Calculated properties

crystal & space group & system & functional & result & experiment \\
\hline
Sc$_{2}$NbSbO$_{8}$ & Cmmm & - & r2SCAN & bulk modulus 199 GPa & - \\
Hf$_{3}$ZrCN$_{2}$ & R3m & +1.5% [11$\bar{2}$0] uniaxial strain & PBEsol & density of states within about 0.2 eV of the Fermi level 0.452 states/eV per atom; energy relative to the unstrained cell 0.615 meV/atom; uniaxial stress, positive in tension 3.406 GPa & - \\
NbMoPtAl5 & Pmm2 & - & BEEF-vdW & calculated band gap 0.0 eV & - \\
CrPb$_{2}$ & P6$_{2}$22 & - & optB88-vdW+SOC & net moment 1.4 μB per atom & - \\
NiGe (nickel germanide) & P2$_{1}$3 & - & r2SCAN & density of states within about 0.2 eV of the Fermi level 0.380 states/eV per atom & - \\
Mg$_{2}$Zn$_{3}$Te$_{2}$O$_{3}$ & P1 & - & DD-r2SCANH & calculated band gap 1.9 eV & - \\
RbFeF$_{6}$ & R$\bar{3}$m & at the lattice parameters of RbRuF$_{6}$ & r2SCAN & shear modulus (Hill average) 6.24 GPa; Young's modulus (Hill average) 16.07 GPa; elastic constant C11 25.30 GPa; elastic constant C12 9.23 GPa; elastic constant C13 3.79 GPa; elastic constant C33 28.89 GPa & - \\
carbon dioxide phase I & - & +3% [110] uniaxial strain & HSE06+D3 & calculated band gap 8.5 eV & - \\
Sc$_{4}$CPb$_{2}$ & I4/mmm & - & HSEsol & calculated band gap 0.0 eV & - \\
C$_{14}$H$_{26}$PdO$_{6}$ & P$\bar{1}$ & - & rVV10 & lowest optical phonon at the zone centre (negative if imaginary) 40.40 cm⁻¹ & - \\
BaMoO$_{4}$ (barium molybdate) & I4$_{1}$/a & P = 16 GPa & LDA & volume 13 Å³ per atom & - \\
WPd$_{6}$Au$_{2}$ & C2/m & - & WC & density of states within about 0.2 eV of the Fermi level 0.775 states/eV per atom & - \\
C$_{8}$H$_{10}$Sb$_{2}$ & P2$_{1}$/c & - & r2SCAN+D3(BJ) & lowest optical phonon at the zone centre (negative if imaginary) 48.50 cm⁻¹ & - \\
LiIrF6 & R-3m & - & r2SCAN & calculated band gap 0.2 eV & - \\
GeSe (germanium selenide) & P6$_{3}$mc & - & rev-vdW-DF2 & energy relative to the Pmma structure 41.03 meV/atom & - \\
MnCo2Ge & Fm-3m & -2% biaxial strain in the (111) plane & rVV10 & net moment 1.3 μB per atom & unstrained MnCo2Ge (Fm-3m): saturation moment per atom = 1.27 μB (low temperature compared to Tc, SQUID magnetometry) \\